| compound | case | method | remark | result |
|---|---|---|---|---|
| an adlayer of atomic I on Si-terminated C54-TiSi2(111) | 1.36 nm² cell | rev-vdW-DF2 | not checked against measurements | mean formation energy per adsorbate (0.7 per nm², against I2(g)) -1.34 eV; mean formation energy per adsorbate (2.2 per nm², against I2(g)) -1.34 eV; mean formation energy per adsorbate (3.7 per nm², against I2(g)) -1.35 eV; mean formation energy per adsorbate (4.4 per nm², against I2(g)) -1.35 eV; mean formation energy per adsorbate (5.1 per nm², against I2(g)) -1.27 eV; mean formation energy per adsorbate (5.9 per nm², against I2(g)) -1.23 eV |
| atomic H adlayer on Co/Si-terminated CoSi2(110) | slab cell with a surface area of 1.21 nm² | optB88-vdW//rev-vdW-DF2 | not checked against measurements; the surface itself rearranges; at best metastable in rev-vdW-DF2 | mean formation energy per adsorbate (23.9 per nm², against H2(g)) 0.04 eV |
| an adlayer of NH2 on Si-terminated IrSi(011) (axes b < a < c) | 1.57 nm² cell | r2SCAN+rVV10//rev-vdW-DF2 | not checked against measurements; the surface itself rearranges | mean formation energy per adsorbate (7.6 per nm², against NH3(g) and H2(g)) -0.74 eV; mean formation energy per adsorbate (10.2 per nm², against NH3(g) and H2(g)) -0.56 eV; mean formation energy per adsorbate (12.7 per nm², against NH3(g) and H2(g)) -0.38 eV; mean formation energy per adsorbate (13.3 per nm², against NH3(g) and H2(g)) -0.32 eV |
| NH2-covered Hf/N-terminated HfN(100) | slab cell with a surface area of 1.03 nm² | rev-vdW-DF2 | not checked against measurements; the program warned about an electronic state | mean formation energy per adsorbate (1.0 per nm², against NH3(g) and H2(g)) -1.13 eV; mean formation energy per adsorbate (7.8 per nm², against NH3(g) and H2(g)) -1.26 eV; mean formation energy per adsorbate (9.7 per nm², against NH3(g) and H2(g)) -1.20 eV; mean formation energy per adsorbate (11.7 per nm², against NH3(g) and H2(g)) -1.08 eV |
| Si adlayer on the mixed Co/Si-terminated CoSi(100) surface | slab cell with a surface area of 1.17 nm² | optB88-vdW//rev-vdW-DF2 | not checked against measurements; lies above a mixture of thinner and denser layers in rev-vdW-DF2 | mean formation energy per adsorbate (5.1 per nm², against SiH4(g) and H2(g)) -0.24 eV; mean formation energy per adsorbate (7.7 per nm², against SiH4(g) and H2(g)) -0.24 eV; mean formation energy per adsorbate (10.2 per nm², against SiH4(g) and H2(g)) -0.26 eV |
| HCOO* on Ir(111) | slab cell with a surface area of 1.03 nm² | r2SCAN+rVV10//rev-vdW-DF2 | - | mean formation energy per adsorbate (1.0 per nm², against H2O(g), CH4(g) and H2(g)) 1.13 eV; mean formation energy per adsorbate (2.9 per nm², against H2O(g), CH4(g) and H2(g)) 1.06 eV; mean formation energy per adsorbate (4.8 per nm², against H2O(g), CH4(g) and H2(g)) 1.03 eV; mean formation energy per adsorbate (5.8 per nm², against H2O(g), CH4(g) and H2(g)) 1.02 eV; mean formation energy per adsorbate (6.8 per nm², against H2O(g), CH4(g) and H2(g)) 1.02 eV; mean formation energy per adsorbate (7.8 per nm², against H2O(g), CH4(g) and H2(g)) 1.01 eV |
| layer of H adatoms on the (211) surface of Rh | slab cell with a surface area of 1.07 nm² | optB88-vdW//rev-vdW-DF2 | lies above a mixture of thinner and denser layers in rev-vdW-DF2 | mean formation energy per adsorbate (15.0 per nm², against H2(g)) -0.41 eV |
| adlayer of Cp on Al-terminated γ-TiAl(110) | slab cell with a surface area of 1.37 nm² | RPBE//rev-vdW-DF2 | not checked against measurements | mean formation energy per adsorbate (0.7 per nm², against CH4(g) and H2(g)) 6.55 eV; mean formation energy per adsorbate (1.5 per nm², against CH4(g) and H2(g)) 6.56 eV; mean formation energy per adsorbate (2.2 per nm², against CH4(g) and H2(g)) 6.71 eV; mean formation energy per adsorbate (2.9 per nm², against CH4(g) and H2(g)) 6.79 eV; mean formation energy per adsorbate (3.7 per nm², against CH4(g) and H2(g)) 7.02 eV |
| an adlayer of OH on Mo/Si-terminated tetragonal MoSi2(110) | 1.25 nm² cell | optB88-vdW//rev-vdW-DF2 | not checked against measurements; at best metastable in rev-vdW-DF2 | mean formation energy per adsorbate (8.0 per nm², against H2O(g) and H2(g)) -0.79 eV; mean formation energy per adsorbate (11.2 per nm², against H2O(g) and H2(g)) -0.77 eV; mean formation energy per adsorbate (12.8 per nm², against H2O(g) and H2(g)) -0.73 eV; mean formation energy per adsorbate (13.6 per nm², against H2O(g) and H2(g)) -0.66 eV; mean formation energy per adsorbate (16.8 per nm², against H2O(g) and H2(g)) -0.39 eV |
| atomic Cl adlayer on Al/Rh-terminated RhAl(110) | slab cell with a surface area of 1.01 nm² | rev-vdW-DF2 | not checked against measurements; at best metastable in rev-vdW-DF2 | mean formation energy per adsorbate (10.9 per nm², against Cl2(g)) -1.51 eV |
| layer of Cl adatoms on the Al-terminated (110) surface of Al3Ti | slab cell with a surface area of 1.4 nm² | optB88-vdW//rev-vdW-DF2 | not checked against measurements; the surface itself rearranges; at best metastable in rev-vdW-DF2; may be far too high, as forms that rebuild the surface were set aside | mean formation energy per adsorbate (8.6 per nm², against Cl2(g)) -2.31 eV |
| SiH3-covered Ni/Si-terminated NiSi(111) | slab cell with a surface area of 1.16 nm² | r2SCAN+rVV10//rev-vdW-DF2 | not checked against measurements | mean formation energy per adsorbate (6.9 per nm², against SiH4(g) and H2(g)) -0.58 eV; mean formation energy per adsorbate (7.8 per nm², against SiH4(g) and H2(g)) -0.48 eV; mean formation energy per adsorbate (8.6 per nm², against SiH4(g) and H2(g)) -0.25 eV; mean formation energy per adsorbate (10.4 per nm², against SiH4(g) and H2(g)) 0.22 eV |